[r2SCAN meta-GGA] RuZnAg₂O₄ in P1̄: cell volume per atom = 12 Å^3/atom
[r2SCAN meta-GGA] Sc₃N in C2/m: cell volume per atom = 19 Å^3/atom